Simulation summary

PBE predicts that Pt3Sb (No. 139) (sheared by +1.5% between the [100] and [001] axes) (remark: doubtful: the cell may not be fully relaxed) has a strain energy per atom of 0.518 meV per atom and a shearing stress of 0.647 GPa.
CHGNet 0.3.0 (machine-learned potential) predicts that Co6GeSi5 (Pmm2) (-1.5% uniaxial strain along [001]) (remark: doubtful: it relaxed to a cell whose proportions differ from the given one's by over 8%) has a strain energy per atom of 0.373 meV per atom and a uniaxial stress σ (positive in tension) of -0.778 GPa.
MACE-MPA-0 (machine-learned potential) gives AlInSb2 (No. 160) ((0001) biaxial strain, ε = -0.75%) a strain energy per atom of 1.044 meV per atom and a mean in-plane stress σ_∥ (positive = tensile) of -0.688 GPa.
PBE+D3(BJ) gives AlIn3As4 (No. 160) (under biaxial strain of -2.4% in the (0001) plane, other dimensions fixed) a strain energy per atom of 14.18 meV per atom and a mean in-plane stress σ_∥ (positive = tensile) of -3.681 GPa.
CHGNet 0.3.0 (machine-learned potential) predicts that Hf2N (No. 136) (ε = +3% along [001], all other strain components zero) has a strain energy per atom of 12.59 meV per atom and a uniaxial stress σ (positive in tension) of 7.875 GPa.
CHGNet 0.3.0 (machine-learned potential) gives a freestanding sheet of SbVN2Cl2 (-0.8% in-plane biaxial strain) a strain energy per atom of 0.687 meV per atom and a mean normal membrane stress (tension positive) of -0.799 N/m.
PET-OMat-S+D3(BJ) (machine-learned potential) predicts that HfCl4 (No. 13) ((001) biaxial strain, ε = -1.5%) has a strain energy per atom of 0.756 meV per atom and a mean in-plane stress σ_∥ (positive = tensile) of -0.316 GPa.
MACE-MPA-0 (machine-learned potential) predicts that GeSi3O8 (No. 5) ((001) biaxial strain, ε = -0.5%) has a strain energy per atom of 0.137 meV per atom and a mean in-plane stress σ_∥ (positive = tensile) of -0.275 GPa.
PET-OMat-S (machine-learned potential) predicts that MnTiSr2O6 (No. 123) (+1% strain applied along the [100] axis) (remark: not the ground state) has a strain energy per atom of 0.829 meV per atom and a uniaxial stress σ (positive in tension) of 2.192 GPa.
PBE+D3(BJ) gives In4P3As (No. 160) ((0001) biaxial strain, ε = +1%) a strain energy per atom of 2.099 meV per atom and a mean in-plane stress σ_∥ (positive = tensile) of 1.246 GPa.
CHGNet 0.3.0 (machine-learned potential) predicts that AlBN2 (No. 8) (ε = +4.5% along [010], all other strain components zero) has a strain energy per atom of 23.41 meV per atom and a uniaxial stress σ (positive in tension) of 18.80 GPa.
SevenNet-0 (machine-learned potential) predicts that InSc3N4 (No. 65) (-2% strain applied along the [001] axis) has a strain energy per atom of 3.905 meV per atom and a uniaxial stress σ (positive in tension) of -5.345 GPa.
PBEsol predicts that Ru4Ge3Si (No. 146) ((0001) biaxial strain, ε = +2%) has a strain energy per atom of 13.09 meV per atom and a mean in-plane stress σ_∥ (positive = tensile) of 7.766 GPa.
PBE gives a freestanding sheet of InSe (+0.5% in-plane biaxial strain) a strain energy per atom of 0.117 meV per atom and a mean normal membrane stress (tension positive) of 0.316 N/m.
SevenNet-0+D3(BJ) (machine-learned potential) gives alpha-V2Zn3O8 ((100) biaxial strain, ε = +1.6%) a strain energy per atom of 3.392 meV per atom and a mean in-plane stress σ_∥ (positive = tensile) of 2.985 GPa.
PBE predicts that TiSiO4 (C2) (+0.5% biaxial strain in the (001) plane) has a strain energy per atom of 0.428 meV per atom and a mean in-plane stress σ_∥ (positive = tensile) of 0.769 GPa.
LDA gives Pt3S4Se2 (No. 164) ((0001) biaxial strain, ε = +3%) (remark: doubtful: it includes the strain energy of another functional's geometry) a strain energy per atom of 49.79 meV per atom.
GFN1-xTB (tight binding) gives In5P3As2 (I-4m2) (-1% uniaxial strain along [100]) a strain energy per atom of 0.498 meV per atom and a uniaxial stress σ (positive in tension) of -0.591 GPa.
LDA predicts that Ge2Al2Te5 (P-3m1) (-2.4% biaxial strain in the (0001) plane) has a strain energy per atom of 10.12 meV per atom and a mean in-plane stress σ_∥ (positive = tensile) of -2.684 GPa.
PET-MAD-S 1.6 (machine-learned potential) predicts that PbSiGe2 (No. 115) (+1% strain applied along the [110] axis) has a strain energy per atom of 0.430 meV per atom and a uniaxial stress σ (positive in tension) of 0.555 GPa.
PBEsol gives θ-Al2O3 (C2/m) (+0.8% biaxial strain in the (001) plane) a strain energy per atom of 1.420 meV per atom and a mean in-plane stress σ_∥ (positive = tensile) of 3.076 GPa.
GFN1-xTB (tight binding) predicts that MoTiS4 (No. 187) ((0001) biaxial strain, ε = -1.5%) (remark: doubtful: it relaxed to a cell whose proportions differ from the given one's by over 8%) has a strain energy per atom of 4.519 meV per atom and a mean in-plane stress σ_∥ (positive = tensile) of -2.910 GPa.
r2SCAN predicts that HgCd2SeTe2 (No. 156) ((0001) biaxial strain, ε = -0.75%) has a strain energy per atom of 0.865 meV per atom and a mean in-plane stress σ_∥ (positive = tensile) of -0.484 GPa.
PBE predicts that InAgAsCl (No. 24) ((001) biaxial strain, ε = -2%) has a strain energy per atom of 3.171 meV per atom and a mean in-plane stress σ_∥ (positive = tensile) of -0.773 GPa.
MACE-MPA-0 (machine-learned potential) predicts that GaIn2Sb3 (No. 156) (under biaxial strain of +3% in the (0001) plane, other dimensions fixed) has a strain energy per atom of 18.27 meV per atom and a mean in-plane stress σ_∥ (positive = tensile) of 2.679 GPa.
vdW-DF2 gives a freestanding sheet of CdI2 (+2% in-plane biaxial strain) a strain energy per atom of 4.285 meV per atom and a mean normal membrane stress (tension positive) of 0.571 N/m.
MACE-MPA-0 (machine-learned potential) gives CuCs2F6 (No. 225) (-1% strain applied along the [111] axis) a strain energy per atom of 0.136 meV per atom and a uniaxial stress σ (positive in tension) of -0.198 GPa.
LDA predicts that a freestanding sheet of ZrHfSe4 (uniaxial Δa/a_0 = +1%, with a the shortest lattice vector) has a strain energy per atom of 0.765 meV per atom and a uniaxial stress (tension positive) of 0.702 N/m.
MACE-MPA-0 (machine-learned potential) gives Sn2Fe3Mn3 (No. 187) ((0001) biaxial strain, ε = +3%) a strain energy per atom of 13.89 meV per atom and a mean in-plane stress σ_∥ (positive = tensile) of 4.675 GPa.
PBEsol predicts that Al4GaP2Sb3 (No. 160) ((10-10) biaxial strain, ε = -1.5%) has a strain energy per atom of 4.670 meV per atom and a mean in-plane stress σ_∥ (positive = tensile) of -1.960 GPa.
GFN1-xTB (tight binding) gives InGa3N4 (P63mc) (+2.25% shear strain between [1-100] and [0001]) a strain energy per atom of 0.769 meV per atom and a shearing stress of 0.795 GPa.
Stillinger-Weber (force field) gives Cd2SSe (No. 115) (ε = +2% along [100], all other strain components zero) a strain energy per atom of 3.412 meV per atom and a uniaxial stress σ (positive in tension) of 2.061 GPa.